When the B1 strontium telluride (110) surface (11.7 Å thick film) is calculated with PET-OMAD-S (machine-learned potential), the specific surface energy is 0.62 J/m^2.
When the (100) surface of tetragonal SrTiO3 in I4/mcm (5.6 Å film) is calculated with DFT-PBE, the specific surface energy is 0.78 J/m^2.
We ran DFT-PBEsol on the orthorhombic nickel monosilicide (001) surface in Pnma, No. 62 (5.5 Å thick film) and found that its specific surface energy is 2.09 J/m^2.
When the (11-20) facet of germanium monosulfide (GeS) in R3m, No. 160 (7.5 Å thick film) is calculated with DFT-PBE (remark: doubtful: the cells may differ in a second way, such as a distortion that only some of them made, so their differences needn't come from the stated change), the specific surface energy is 0.22 J/m^2.
When the (010) facet of HZO (HfZrO4) in Pmmn, No. 59 (5.4 Å thick film) is calculated with DFT-PBE, the specific surface energy is 1.65 J/m^2.
When the Al5GaN6 (10-10) surface in P31m, No. 157 (14.1 Å thick film) is calculated with DFT-PBE, the specific surface energy is 2.20 J/m^2.
When the WTiC2 (11-20) surface in R-3m, No. 166 (4.5 Å thick film) is calculated with r2SCAN+rVV10 (remark: doubtful: it includes the strain energy of another functional's geometry), the specific surface energy is 3.65 J/m^2.
We ran DFT-PBEsol on the (11-20) facet of sodium chromium disulfide (NaCrS2) in P-3m1, No. 164 (3.5 Å thick film) and found that its specific surface energy is 0.60 J/m^2.
When the HfAgRbTe3 (010) surface in P2_1/m, No. 11 (8.3 Å thick film) is calculated with DFT (LDA) (remark: doubtful: it includes the strain energy of another functional's geometry), the specific surface energy is 0.46 J/m^2.
When the Cd2Th (11-20) surface in P6/mmm, No. 191 (10.0 Å thick film) is calculated with PET-MAD-S 1.6 (machine-learned potential), the specific surface energy is 1.14 J/m^2.
When the beta-silicon nitride (0001) surface (4.4 Å thick film) is calculated with DFT-PBE (remark: doubtful: it includes the strain energy of another functional's geometry), the specific surface energy is 2.82 J/m^2. Measurements on Si3N4 (phase not stated) find a mean surface energy of 1.8 J/m² (powder, clean, not oxidised).
We ran DFT-PBEsol on the In2PSb (11-20) surface in P3m1, No. 156 (4.4 Å thick film) and found that its specific surface energy is 0.38 J/m^2.